Relaxed structures from a DFT study of Al(N(CH3)3) adsorbed on Al/Cu-terminated θ-CuAl2(101)

They can include metastable forms and reference structures, such as a clean host or a free molecule. Learned potentials proposed many of the starting structures, and made any amorphous part.

A slab (Al49C3Cu24H9N), relaxed in rev-vdW-DF2 with the first 30 atoms held:
86
Lattice="12.0884 0 0 -3.0221 11.6434 0 0 0 25" pbc="T T F"
Al 3.979 2.763 6
Al 10.023 2.763 6
Al 0.957 6.644 6
Al 7.001 6.644 6
Al -2.065 10.525 6
Al 3.979 10.525 6
Cu 0 1.254 6.348
Cu 6.044 1.254 6.348
Cu 3.022 5.135 6.348
Cu 9.066 5.135 6.348
Cu 0 9.016 6.348
Cu 6.044 9.016 6.348
Al 0.957 3.626 6.696
Al 7.001 3.626 6.696
Al 3.979 7.507 6.696
Al 10.023 7.507 6.696
Al 0.957 11.388 6.696
Al 7.001 11.388 6.696
Al 2.065 1.235 7.896
Al 8.11 1.235 7.896
Al -0.957 5.116 7.896
Al 5.088 5.116 7.896
Al 2.065 8.997 7.896
Al 8.11 8.997 7.896
Cu 3.022 3.607 8.244
Cu 9.066 3.607 8.244
Cu 0 7.488 8.244
Cu 6.044 7.488 8.244
Cu 3.022 11.369 8.244
Cu 9.066 11.369 8.244
Al 5.064 2.072 8.602
Al 11.114 2.082 8.584
Al 2.05 5.966 8.591
Al 8.086 5.956 8.587
Al -0.963 9.837 8.585
Al 5.075 9.845 8.617
Al 0.954 3.574 9.74
Al 10.036 7.434 9.742
Al 7.018 3.564 9.766
Al 3.987 7.452 9.767
Al 0.968 11.329 9.784
Al 7.018 11.342 9.767
Cu -0.012 5.928 10.149
Cu 9.056 9.793 10.119
Cu 3.002 2.029 10.162
Cu 9.06 2.043 10.158
Cu 6.026 5.922 10.152
Cu 3.008 9.808 10.155
Al 0.995 0.513 10.366
Al 6.989 0.503 10.498
Al 3.986 4.369 10.508
Al 10.033 4.38 10.501
Al 0.982 8.254 10.511
Al 7.015 8.254 10.517
Al 2.023 5.874 11.649
Al 8.055 5.851 11.646
Al -1.005 9.733 11.634
Al 5.025 1.978 11.658
Al 11.086 1.99 11.69
Al 5.04 9.774 11.675
Cu 9.037 0.433 12.03
Cu 0.008 4.315 12.035
Cu 6.049 4.292 12.039
Cu 9.086 8.159 12.005
Cu 2.987 0.411 12.123
Cu 3.052 8.187 12.051
Al 1.717 2.609 12.298
Al -1.37 6.382 12.34
Al 4.686 6.39 12.341
Al 1.694 10.292 12.347
Al 7.741 10.331 12.291
Al 7.685 2.505 12.365
Al 0.729 0.201 13.163
N 0.742 0.154 15.272
H 9.177 9.773 15.276
H -1.143 10.01 15.312
H 10.714 0.071 15.35
H 2.806 0.615 15.397
H 11.407 1.714 15.438
H 1.715 2.022 15.505
C -2.102 10.385 15.694
C 11.532 0.674 15.768
C 1.854 0.976 15.809
H -2.112 10.317 16.796
H 11.502 0.629 16.87
H 1.871 0.909 16.91

A slab (Al49C3Cu24H9N), relaxed in rev-vdW-DF2 with the first 30 atoms held:
86
Lattice="12.0884 0 0 -3.0221 11.6434 0 0 0 25" pbc="T T F"
Al 3.979 2.763 6
Al 10.023 2.763 6
Al 0.957 6.644 6
Al 7.001 6.644 6
Al -2.065 10.525 6
Al 3.979 10.525 6
Cu 0 1.254 6.348
Cu 6.044 1.254 6.348
Cu 3.022 5.135 6.348
Cu 9.066 5.135 6.348
Cu 0 9.016 6.348
Cu 6.044 9.016 6.348
Al 0.957 3.626 6.696
Al 7.001 3.626 6.696
Al 3.979 7.507 6.696
Al 10.023 7.507 6.696
Al 0.957 11.388 6.696
Al 7.001 11.388 6.696
Al 2.065 1.235 7.896
Al 8.11 1.235 7.896
Al -0.957 5.116 7.896
Al 5.088 5.116 7.896
Al 2.065 8.997 7.896
Al 8.11 8.997 7.896
Cu 3.022 3.607 8.244
Cu 9.066 3.607 8.244
Cu 0 7.488 8.244
Cu 6.044 7.488 8.244
Cu 3.022 11.369 8.244
Cu 9.066 11.369 8.244
Al 5.064 2.072 8.602
Al 11.114 2.082 8.584
Al 2.05 5.966 8.591
Al 8.086 5.956 8.587
Al -0.963 9.838 8.584
Al 5.075 9.845 8.617
Al 0.955 3.574 9.741
Al 10.036 7.434 9.742
Al 7.018 3.564 9.766
Al 3.988 7.452 9.767
Al 0.968 11.329 9.784
Al 7.018 11.343 9.767
Cu -0.012 5.927 10.149
Cu 9.056 9.793 10.119
Cu 3.002 2.029 10.163
Cu 9.06 2.043 10.158
Cu 6.027 5.922 10.152
Cu 3.009 9.808 10.154
Al 0.992 0.515 10.366
Al 6.988 0.502 10.498
Al 3.985 4.369 10.508
Al 10.033 4.379 10.501
Al 0.985 8.251 10.51
Al 7.015 8.254 10.517
Al 2.023 5.873 11.649
Al 8.055 5.851 11.646
Al -1.001 9.733 11.625
Al 5.024 1.978 11.658
Al 11.083 1.988 11.697
Al 5.04 9.773 11.676
Cu 9.035 0.432 12.03
Cu 0.008 4.314 12.035
Cu 6.049 4.291 12.039
Cu 9.087 8.159 12.005
Cu 2.988 0.41 12.122
Cu 3.052 8.187 12.052
Al 1.712 2.603 12.301
Al -1.37 6.381 12.34
Al 4.685 6.389 12.341
Al 1.695 10.292 12.346
Al 7.738 10.33 12.291
Al 7.684 2.504 12.365
Al 0.732 0.191 13.163
H 9.408 9.664 15.223
H -0.941 10.069 15.244
N 0.777 0.096 15.271
H 2.79 0.744 15.383
H 7.747 11.449 15.384
H 11.3 1.505 15.5
H 1.575 2.04 15.538
C -1.926 10.339 15.65
C 11.533 0.475 15.802
C 1.814 1.005 15.815
H -1.913 10.24 16.748
H 11.529 0.403 16.902
H 1.853 0.915 16.914

A slab (Al49C3Cu24H9N), relaxed in rev-vdW-DF2 with the first 30 atoms held:
86
Lattice="12.0884 0 0 -3.0221 11.6434 0 0 0 25" pbc="T T F"
Al 3.979 2.763 6
Al 10.023 2.763 6
Al 0.957 6.644 6
Al 7.001 6.644 6
Al -2.065 10.525 6
Al 3.979 10.525 6
Cu 0 1.254 6.348
Cu 6.044 1.254 6.348
Cu 3.022 5.135 6.348
Cu 9.066 5.135 6.348
Cu 0 9.016 6.348
Cu 6.044 9.016 6.348
Al 0.957 3.626 6.696
Al 7.001 3.626 6.696
Al 3.979 7.507 6.696
Al 10.023 7.507 6.696
Al 0.957 11.388 6.696
Al 7.001 11.388 6.696
Al 2.065 1.235 7.896
Al 8.11 1.235 7.896
Al -0.957 5.116 7.896
Al 5.088 5.116 7.896
Al 2.065 8.997 7.896
Al 8.11 8.997 7.896
Cu 3.022 3.607 8.244
Cu 9.066 3.607 8.244
Cu 0 7.488 8.244
Cu 6.044 7.488 8.244
Cu 3.022 11.369 8.244
Cu 9.066 11.369 8.244
Al 5.072 2.085 8.591
Al 11.107 2.074 8.587
Al 2.06 5.956 8.585
Al 8.096 5.964 8.617
Al -0.974 9.844 8.583
Al 5.063 9.835 8.602
Al 0.969 3.553 9.742
Al 0.955 11.337 9.741
Al 7.009 3.571 9.767
Al 3.99 7.448 9.784
Al 10.039 7.461 9.766
Al 7.018 11.326 9.766
Cu 3.01 2.048 10.149
Cu -0.009 5.911 10.12
Cu 9.048 2.041 10.152
Cu 6.03 5.927 10.155
Cu 3.003 9.791 10.162
Cu 9.059 9.806 10.158
Al 0.999 8.272 10.366
Al 0.965 0.501 10.5
Al 7.007 0.488 10.508
Al 4.001 4.375 10.512
Al 10.036 4.373 10.517
Al 6.989 8.265 10.498
Al 5.045 1.993 11.648
Al 11.075 1.969 11.647
Al 2.014 5.852 11.644
Al 8.063 5.894 11.675
Al 5.025 9.74 11.659
Al -0.999 9.753 11.679
Cu 3.029 0.435 12.034
Cu 9.07 0.41 12.04
Cu 0.018 4.276 12.005
Cu 9.038 8.197 12.03
Cu 6.073 4.306 12.051
Cu 2.987 8.173 12.125
Al 1.651 2.5 12.341
Al 7.707 2.508 12.341
Al 4.717 6.412 12.347
Al -1.324 6.453 12.289
Al 1.719 10.374 12.296
Al 7.684 10.268 12.366
Al 0.727 7.968 13.164
N 0.695 7.986 15.274
H -1.406 8.275 15.291
H -0.438 9.776 15.342
H 1.496 6.028 15.407
H -0.286 6.108 15.354
H 2.805 8.089 15.438
H 1.973 9.665 15.455
C -0.506 8.743 15.712
C 0.616 6.585 15.758
C 1.921 8.627 15.808
H -0.569 8.748 16.814
H 0.585 6.57 16.861
H 1.904 8.608 16.911

A slab (Al49C3Cu24H9N), relaxed in rev-vdW-DF2 with the first 30 atoms held:
86
Lattice="12.0884 0 0 -3.0221 11.6434 0 0 0 25" pbc="T T F"
Al 3.979 2.763 6
Al 10.023 2.763 6
Al 0.957 6.644 6
Al 7.001 6.644 6
Al -2.065 10.525 6
Al 3.979 10.525 6
Cu 0 1.254 6.348
Cu 6.044 1.254 6.348
Cu 3.022 5.135 6.348
Cu 9.066 5.135 6.348
Cu 0 9.016 6.348
Cu 6.044 9.016 6.348
Al 0.957 3.626 6.696
Al 7.001 3.626 6.696
Al 3.979 7.507 6.696
Al 10.023 7.507 6.696
Al 0.957 11.388 6.696
Al 7.001 11.388 6.696
Al 2.065 1.235 7.896
Al 8.11 1.235 7.896
Al -0.957 5.116 7.896
Al 5.088 5.116 7.896
Al 2.065 8.997 7.896
Al 8.11 8.997 7.896
Cu 3.022 3.607 8.244
Cu 9.066 3.607 8.244
Cu 0 7.488 8.244
Cu 6.044 7.488 8.244
Cu 3.022 11.369 8.244
Cu 9.066 11.369 8.244
Al 5.081 2.075 8.584
Al 11.12 2.083 8.617
Al 2.048 5.963 8.584
Al 8.086 5.954 8.602
Al -0.981 9.837 8.587
Al 5.072 9.847 8.591
Al 3.977 7.455 9.741
Al 0.97 11.315 9.742
Al 0.974 3.58 9.768
Al 7.012 3.567 9.784
Al 10.04 7.445 9.766
Al 7.01 11.333 9.767
Cu 3.012 2.03 10.119
Cu 3.01 9.808 10.149
Cu 9.053 2.046 10.154
Cu -0.006 5.924 10.158
Cu 6.024 5.91 10.163
Cu 9.049 9.803 10.152
Al 4.015 4.396 10.366
Al 0.971 0.492 10.517
Al 7.029 0.489 10.51
Al 10.011 4.384 10.498
Al 0.967 8.26 10.502
Al 7.008 8.25 10.508
Al 5.043 1.971 11.625
Al -1.011 9.732 11.646
Al 5.045 9.754 11.649
Al 11.085 2.011 11.676
Al 2.017 5.868 11.697
Al 8.047 5.859 11.657
Cu 3.043 0.397 12.005
Cu -0.031 4.313 12.03
Cu 3.03 8.195 12.035
Cu 9.071 8.173 12.039
Cu 9.096 0.425 12.051
Cu 6.011 4.291 12.121
Al 7.74 2.53 12.346
Al 1.696 2.569 12.292
Al 4.736 6.485 12.3
Al 1.653 10.262 12.34
Al 7.708 10.27 12.341
Al -1.382 6.386 12.365
Al 3.756 4.074 13.164
H 3.362 1.911 15.233
H 5.102 2.313 15.252
N 3.801 3.986 15.273
H 1.704 3.7 15.384
H 5.816 4.63 15.383
H 2.239 5.4 15.495
H 4.603 5.93 15.533
C 4.117 2.586 15.657
C 2.469 4.37 15.801
C 4.841 4.895 15.813
H 4.13 2.491 16.756
H 2.464 4.301 16.902
H 4.879 4.808 16.913
